First-principles data

1. Au4InSnSb2 (I4/mmm), (100) surface, 11.3 Å film: MS-B86bl electron work function 4.41 eV
2. HfMn4P2(100) (P42/mnm), t_film = 10.1 Å: PBEsol (remark: doubtful) electron work function 4.41 eV
3. La3InGe(110) (Fmmm), t_film = 11.6 Å: PBEsol electron work function 3.10 eV
4. Ag5Al, (10-10) film, approximately 9 Å in thickness, {11-20}-oriented in the parent hexagonal frame, lithium in place of the outermost silver: vdW-DF3-opt1 electron work function 2.99 eV
5. Ti4Ni2P3 (Amm2), (010) surface, 16.1 Å film: HSEsol (remark: doubtful: the smearing may have much effect on the result) electron work function 3.63 eV
6. Pd5Au2Sb (I4/mmm), (100) surface, 6.1 Å film: r2SCAN electron work function 4.90 eV
7. Cr8Co(110) (I4/mmm), t_film = 11.9 Å: r2SCAN+rVV10 (remark: doubtful) electron work function 4.90 eV
8. La3Ag3In(010) (P-1), t_film = 11.2 Å: vdW-DF electron work function 2.15 eV
9. La6PtZn5(100) (Cmmm), t_film = 7.8 Å: vdW-DF3-opt1 electron work function 3.31 eV
10. ScZrBi, (001) film, ~8 Å thick, indexed on the ordered crystal's axes, outermost Sc replaced by Hf: LDA electron work function 3.80 eV
11. MnCo8(001) (I4/mmm), t_film = 5.2 Å: PBEsol electron work function 4.73 eV
12. SrScP, (100) film, about 10 Å thick (on the ordered crystal's own axes): HSE12s+SOC electron work function 3.10 eV
13. Mg2NiSi(10-10) (P63/mmc), t_film = 7.1 Å: HSE06 (remark: doubtful) electron work function 3.54 eV
14. BaRh2B2(101) (I4/mmm), t_film = 11.0 Å: HISS+SOC electron work function 3.72 eV
15. Ti3WCo2 (P4/mmm), (101) surface, 11.5 Å film: vdW-DF3-opt1 electron work function 4.30 eV
16. WIr3Co2, (110) film, about 8 Å thick (on the ordered crystal's own axes), with Ru for the outermost Co: HSE06 (remark: doubtful) electron work function 4.72 eV